In2SbAs (P-4m2) | DFT-PBE | energy of mixing from InSb and InAs in the F-43m structure: 21.02 meV/atom
In₄SbAs₃ (P4̄3m) | PBE+D3(BJ) | energy of mixing from InSb and InAs in the F-43m structure: 17.13 meV/atom